crystal & space group & system & theory & result \\
\hline
TaWS$_{4}$ & - & $\mathrm{Nb_{Ta}}$ in a sheet, 1-in-6 replacement & PBE & electronic density of states near the Fermi level (within about 0.4 eV) 0.388 states/eV per atom \\
Hf3Zr3CN5 & Cm & neutral Hf vacancy (site 1 of 3), 36-atom cell & LDA & electronic density of states near the Fermi level (within about 0.4 eV) 0.285 states/eV per atom \\
B2 MnZn & Pm-3m & Au substituting for Zn, 1 in 16 & PET-OMat-S (machine-learned potential) & energy of substitution 0.05 eV \\
K4NaCl5 & I4/m & neutral K vacancy, 30-atom cell & PBEsol & mean outward NN displacement Δr around the defect 0.140 Å; largest atomic shift in the host crystal 0.300 Å \\